Simulation summary

MACE-MPA-0 (machine-learned potential) gives Cd3MgSeTe3 (space group Pm) a compression modulus of 35 GPa.